{"compound": "gas-phase reaction SiH3(OSiH3) → SiH2 + SiH3(OH)", "method": "r²SCAN-D4//PBE0-D3(BJ)", "remark": "not checked against measurements", "molar enthalpy of reaction, Δ_rH_m, at 298 K [kJ/mol]": 344.3}
{"compound": "silyl-transfer reaction AlH(CH3)2 + Si2H6 → AlH(SiH3)(CH3) + SiH3CH3 in the gas phase", "method": "PBE0-D3(BJ)//ωB97X-D3(BJ)", "remark": "not checked against measurements", "H(products) − H(reactants) at 298 K [kJ/mol]": 0.5}
{"compound": "gas-phase reaction Si(CH3)3(N(C(CH3)(NCH(CH3)2))(CH(CH3)2)) → Si(CH3)3(N(C(CH3)(NH))(CH(CH3)2)) + CH3CHCH2", "method": "optB88-vdW//PBE0-D3(BJ)", "remark": "not checked against measurements; a species has a lower, rearranged form", "298 K enthalpy of reaction [kJ/mol]": 72.9}
{"compound": "gas-phase reaction cyclo[CH(CH2CH3)CH2CH2CH2CH2CH2] → cyclo[C(CH2CH3)CH2CH2CH2CH2CH] + H2", "method": "ωB97M(2)//PBE0-D3(BJ)", "remark": "not checked against measurements", "298 K enthalpy of reaction [kJ/mol]": 118.1}
{"compound": "gas-phase reaction Si(NMe2)4 → SiH(NMe2)3 + MeN=CH2", "method": "ωB97M-V//PBE0-D3(BJ)", "remark": "not checked against measurements", "molar enthalpy of reaction, Δ_rH_m, at 298 K [kJ/mol]": 167.6, "reaction Gibbs energy, ΔrG, at T = 298 K and p = 1 bar [kJ/mol]": 110, "reaction Gibbs energy, ΔrG, at T = 500 K and p = 1 bar [kJ/mol]": 71, "reaction Gibbs energy, ΔrG, at T = 700 K and p = 1 bar [kJ/mol]": 33}
{"compound": "gas-phase reaction WF6 + C6H5OH → W(OC6H5)F5 + HF", "system": "second reactant: a molecular model of a phenolic hydroxyl; surface modeled: an oxidised carbon mask, or a resist", "method": "PW6B95-D3(BJ)//ωB97X-D3(BJ)", "remark": "not checked against measurements", "H(products) − H(reactants) at 298 K [kJ/mol]": -13.8}
{"compound": "gas-phase reaction MoH2(EtCp)2 → Mo(EtCp)2 + H2", "method": "ωB97M-V//PBE0-D3(BJ)", "remark": "not checked against measurements", "298 K enthalpy of reaction [kJ/mol]": 106.0}
{"compound": "gas-phase reaction TiH4 + H2O → TiH3(OH) + H2", "method": "r²SCAN-D4//PBE0-D3(BJ)", "remark": "not checked against measurements", "molar enthalpy of reaction, Δ_rH_m, at 298 K [kJ/mol]": -208.5}
{"compound": "gas-phase insertion TiCpCl3 + SiCl2 → Ti(SiCl3)CpCl2", "method": "ωB97M-V//ωB97X-D3(BJ)", "remark": "this method missed its lab check on transition metals' reaction enthalpies", "H(products) − H(reactants) at 298 K [kJ/mol]": -118.0, "ΔrG(100 °C, 1 bar) [kJ/mol]": -43.6, "ΔrG(200 °C, 1 bar) [kJ/mol]": -22.5, "ΔrG(300 °C, 1 bar) [kJ/mol]": -1.5, "ΔrG(400 °C, 1 bar) [kJ/mol]": 19.6}
{"compound": "gas-phase reaction ZnCl(NHiPr) → ZnCl(NH2) + propene", "method": "ωB97M-V//PBE0-D3(BJ)", "remark": "not checked against measurements", "molar enthalpy of reaction, Δ_rH_m, at 298 K [kJ/mol]": 63.1, "reaction Gibbs energy, ΔrG, at T = 298 K and p = 1 bar [kJ/mol]": 12, "reaction Gibbs energy, ΔrG, at T = 500 K and p = 1 bar [kJ/mol]": -24, "reaction Gibbs energy, ΔrG, at T = 700 K and p = 1 bar [kJ/mol]": -60}
{"compound": "gas-phase reaction MoO2Br2 + B(OH)(OSiH3)2 → MoO(OB(OSiH3)2)(OH)Br2", "system": "second reactant: a molecular model of boron's hydroxyl; surface modeled: silica", "method": "PW6B95-D3(BJ)//ωB97X-D3(BJ)", "remark": "not checked against measurements", "H(products) − H(reactants) at 298 K [kJ/mol]": -5.7}
{"compound": "gas-phase reaction Ta(vinyl)F4 → TaHF4 + C2H2", "method": "CCSD(T)//PBE0-D3(BJ)", "remark": "not checked against measurements", "molar enthalpy of reaction, Δ_rH_m, at 298 K [kJ/mol]": 189.1}